Simulation summary

compound & symmetry & case & functional & result \\
\hline
ordered Ga$_{0.5}$Al$_{0.5}$As$_{0.5}$Sb$_{0.5}$ & No. 156 & strained +3.6% in shear between [1$\bar{1}$00] and [0001] & DFT (PBEsol) & strain energy 2.709 meV per atom; τ 0.928 GPa \\
TaSbSe5 & Pm & - & PBE0 & calculated smallest valence-to-conduction band gap at the same k-point 0.301 eV \\
ordered Zn$_2$Ge$_{0.5}$Si$_{0.5}$O$_4$ & No. 82 & [100] axis strained uniaxially by +1.5% & DFT (PBE) & electron effective mass 0.30 m_0 \\
ordered MoS$_{0.5}$Se$_{0.5}$Te & No. 156 & ε$_{biax}$ = +1.5% in the (0001) plane, all other strains zero & PBE+D3(BJ) & strain energy 5.533 meV per atom; average of the two in-plane principal stresses (tension taken as positive) 2.941 GPa \\
MgMnCo$_2$Ag$_2$ intermetallic & No. 11 & [001] axis strained uniaxially by -2.25% & DFT (PBEsol) & calculated bandgap 0.00 eV \\
lutetium manganese nickel oxide LuMn$_3$Ni$_4$O$_{12}$ & No. 204 & - & PBE+U & largest atomic spin magnetic moment 3.940 μB \\
indium gallium phosphide In$_2$GaP$_3$ & No. 156 & -1% biaxial strain parallel to (0001) & MACE-MPA-0 (machine-learned potential) & strain energy 2.134 meV per atom; average of the two in-plane principal stresses (tension taken as positive) -1.393 GPa \\
ordered Ta$_{1.5}$Nb$_{0.5}$O$_5$ & No. 8 & -0.75% biaxial strain parallel to (100) & DFT (PBEsol) & longest Nb bond length in the first coordination shell 2.247 Å; ε$_{zz}$ (z normal to the (100) plane) 0.913 % \\